Computed values

Crystal	Space group	Case	Method	Remark	Surface energy γ [J m-2]
orthorhombic Ti2NbB4	Immm	(010) slab, 8.1 Å film	MACE-MPA-0 (machine-learned potential)	-	3.2
tetragonal RhAl4Ge	I4_1/amd	(110) slab, 6.3 Å film	PBEsol	-	1.3
tetragonal Sr2CoTcO6	I4/m	(100) slab, 10.9 Å film	r²SCAN	not the ground state	1.0
monoclinic CuWO4	P2_1/c	(001) slab, 10.5 Å film	r²SCAN	not the ground state; doubtful: two programs disagree under PBEsol	0.5
monoclinic Y2RhSi2	C2/m	(010) slab, 8.3 Å film	r²SCAN	-	1.8
tetragonal Pb2OF2	P4_2/nmc	(100) slab, 16.3 Å film	HSE06	-	0.2
tetragonal LaZnPO	P4/nmm	(101) slab, 10.9 Å film	r²SCAN	-	0.9
Fe3As	P63/mmc	(0001) surface, 10.5 Å film	MACE-MPA-0 (machine-learned potential)	-	1.0
tetragonal Hf4CuGa	P4/mcc	(101) slab, 4.0 Å film	PET-OMat-S (machine-learned potential)	-	1.7
monoclinic Tl5Cl3Br2	C2/m	(010) slab, 6.6 Å film	PBEsol	-	0.2
WMo2Co2	I4mm	(110) surface, 10.9 Å film	r²SCAN	-	2.9
hexagonal Sc2SbSe	P-6m2	(11-20) slab, 7.9 Å film	mBEEF	doubtful: it includes the strain energy of another functional's geometry	0.9